{"compound": "Br2Cs2H4K3Na", "space_group": "#38", "method": "PBEsol", "enthalpy of formation [eV atom⁻¹]": -0.73}
{"compound": "CaClO2Sb", "space_group": "#11", "system": "under biaxial strain of -1% in the (001) plane", "method": "DD-r2SCANH+SOC", "calculated E_gap [eV]": 5.46}
{"compound": "AgCoCu3", "space_group": "#160", "method": "EAM (force field)", "frequency of the lowest Γ-point optical mode (negative values denote imaginary frequencies) [cm^-1]": 48.30}
{"compound": "CuRh4", "space_group": "#87", "method": "LDA (VWN)", "D(E) averaged from about 0.4 eV below to about 0.4 eV above EF [states/eV per atom]": 1.299}
{"compound": "Ge3SSeTe4", "space_group": "#156", "method": "rev-vdW-DF2", "enthalpy of formation [eV atom⁻¹]": -0.02}
{"compound": "In3Ir2TiZr2", "space_group": "#38", "method": "PET-OMat-S (machine-learned potential)", "remark": "without LO-TO splitting", "ω_max(Γ) [cm^-1]": 229}
{"compound": "Pt4RuTa", "space_group": "#216", "system": "at the lattice parameters of TaRuNi4", "method": "HSE06", "calculated E_gap [eV]": 0.00}
{"compound": "C3Si2W", "space_group": "#44", "system": "[001] axis strained uniaxially by -0.75%", "method": "WC", "D(E) averaged from about 0.2 eV below to about 0.2 eV above EF [states/eV per atom]": 0.453}
{"compound": "MnSi2", "space_group": "#225", "method": "OFR2", "enthalpy of formation [eV atom⁻¹]": -0.08}
{"compound": "Au2Hf2Pd3Pt", "space_group": "#21", "method": "PBEsol", "polycrystalline longitudinal sound velocity [km s⁻¹]": 4.437, "transverse elastic wave velocity in the polycrystal [km s⁻¹]": 2.299, "θD from elastic constants [K]": 302.8}
{"compound": "Mo3S3Se2Te", "space_group": "#156", "method": "GFN1-xTB (tight binding)", "remark": "doubtful: it relaxed to a cell whose proportions differ from the given one's by over 8%", "cell volume per atom [A^3/atom]": 18.6}
{"compound": "CSi7Sn8", "space_group": "#160", "method": "PET-OMAD-S (machine-learned potential)", "remark": "without LO-TO splitting", "ω_max(Γ) [cm^-1]": 542}